DFT results

Crystal, Space group, Case, Functional, Remark, Result
"SiO2(101) (α-cristobalite, 4.9 single silanols/nm²)", -, "band of the Si-O stretch of OH bonded to Hf and Si (one mode per cell) at the reacting site after the step Hf-O-H* + SiH(NMe2)3 → Hf-O-SiH(NMe2)2* + HNMe2 (earlier: HfCl4 binds at O-H and loses Cl as HCl, then H2O replaces the grafted group's Cl with OH, releasing HCl (three times)), 1.6 nm² cell", rev-vdW-DF2, such values missed their lab check in r2SCAN+rVV10; the product may have lower forms, harmonic normal-mode frequency 816 1/cm
"Si0.5Ge0.5(100)-(2×1), with one H on each dimer atom", -, "band of the umbrella of CH3 bonded to C (3 modes per cell) at the reacting site after the step Si-H* + Hf(NEtMe)4 → Si-Hf(NEtMe)3* + HNEtMe, 1.2 nm² cell", GGA-PBEsol, one random arrangement of the alloy; the product may have lower forms, intensity-weighted mean harmonic frequency 1325 1/cm
"a-Si3N4 surface (4.3 NH2 nm⁻², 4.3 NH nm⁻²)", -, "band of the torsion of NH2 bonded to Si (mixed with the wag of NH2 bonded to Si; one mode per cell) at the reacting site after the step N-H* + HfCl4 → N-HfCl3* + HCl, 1.2 nm² cell", rev-vdW-DF2, "such values missed their lab check in r2SCAN+rVV10; one small patch, and a learned potential made the glass; the product may have lower forms; less sure, as it couples to atoms that were held", harmonic normal-mode frequency 704 1/cm
bare Rh(111), -, "band of the symmetric Rh-O stretch of O bonded to C and three Rh (mixed with the skeletal bend at Rh bonded to O and 9 Rh; one mode per cell) at the reacting site before the step OMe* + H* → MeOH (earlier: MeOH dissociates at a bond to H), 1.0 nm² cell", GGA-PBEsol, such values missed their lab check in r2SCAN+rVV10, harmonic normal-mode frequency 321 1/cm
uncovered (0001) face of cobalt, -, "band of the C-H stretch of CH bonded to two C and Co (2 modes per cell) at the reacting site after the step aniline → NHPh* + H* (aniline dissociates at a bond to H), 0.8 nm² cell", r2SCAN+rVV10, such values missed their lab check in r2SCAN+rVV10; the product may have lower forms, intensity-weighted mean harmonic frequency 3159 1/cm; anharmonic vibrational frequency in the Morse approximation 3028 1/cm; harmonic wavenumber after deuteration (H → D) 2332 1/cm
"(2×2)-O/Ru(0001), 0.25 ML in hcp hollow sites", -, "band of the C-C stretch of CH bonded to two C and Ru (mixed with the bend of CH bonded to two C and Ru; the 2nd highest in wavenumber of 4 such; 2 modes per cell) at the reacting site after the step RuCp2 → Ru(C5H5)* + C5H5*, 1.0 nm² cell", rev-vdW-DF2, such values missed their lab check in r2SCAN+rVV10; another conformer than in r2SCAN+rVV10; the product may have lower forms, intensity-weighted mean harmonic frequency 1288 1/cm
zinc-blende ZnS, -, "Al–Na complex (Al_Zn–Na_Zn), charge 0, Cs symmetry, local vibrational mode: the 4th highest of 5 found about its light atoms, mostly of atoms other than the defect's Al", r²SCAN, "the defect has a further local mode, which wasn't calculated; may lie within the host's longitudinal optical band", mode frequency (harmonic) 356 1/cm
"Si(100)-(2×1) with coadsorbed OH and H (one pair per dimer, all OH along one edge of the dimer row)", -, "band of the Si-H stretch of SiH bonded to three Si (2 modes per cell) at the reacting site before the step O-H* + O-MoO2Cl* → (O)2MoO2* + HCl (earlier: MoO2Cl2 binds at O-H and loses Cl as HCl), 1.2 nm² cell", GGA-PBEsol, another conformer than in r2SCAN+rVV10, intensity-weighted mean harmonic frequency 2098 1/cm
3C-silicon carbide, F-43m, "B–C complex (B_Si–C_Si), 3C polytype, charge 0, Cs symmetry, local vibrational mode: the 6th highest of 6, mostly of atoms other than the defect's C and B, in a phonon gap", r²SCAN, "its lab check passed, but had no case like this", mode frequency (harmonic) 662 1/cm; vibrational frequency in the harmonic approximation with the defect's C labelled as ¹³C rather than ¹²C 661 1/cm
amorphous HfO2 slab bearing 6.7 OH per square nanometer of surface, -, "band of the O-H stretch of hydrogen-bonded OH bonded to two Hf (one mode per cell) at the reacting site before the step O-H* + SiMe3(NMe2) → O-SiMe3* + HNMe2, 1.2 nm² cell", r2SCAN+rVV10, "such values missed their lab check in r2SCAN+rVV10; one small patch, and a learned potential made the glass", harmonic normal-mode frequency 3528 1/cm; harmonic wavenumber after deuteration (H → D) 2570 1/cm
uncovered (110) face of molybdenum, -, "band of the twist of NH2 bonded to two Mo (mixed with the wag of NH2 bonded to two Mo; the higher in wavenumber of 2 such; one mode per cell) at the reacting site after the step N2H4 → NH2* + NH2* (N2H4 dissociates at its N-N bond), 1.1 nm² cell", rev-vdW-DF2, such values missed their lab check in r2SCAN+rVV10; the product may have lower forms, harmonic normal-mode frequency 663 1/cm
tungstenite (tungsten disulfide), P63/mmc, "Cl–H complex (Cl_S–H_i), 2H polytype, at the measured lattice, charge -1, Cs symmetry, local vibrational mode: the 2nd highest of 5", r²SCAN, -, mode frequency (harmonic) 1344 1/cm; harmonic LVM frequency ω after D-for-H substitution at the defect 955 1/cm